[rev-vdW-DF2] InGaSSe in R3m, No. 160, free-standing 2D crystal, 2 monolayers (remark: doubtful): electron affinity = 5.02 eV
[HSE06@PBE] gamma-In2S3, free-standing 2D crystal, 2 monolayers: electron affinity = 5.77 eV
[PBEsol] Y2Sc3N5 in Immm, No. 71, (010) slab, thickness t = 7.0 Å: electron affinity = 3.22 eV
[PBEsol] InGaNSb in R3m, No. 160, (11-20) slab, thickness t = 3.9 Å: electron affinity = 3.66 eV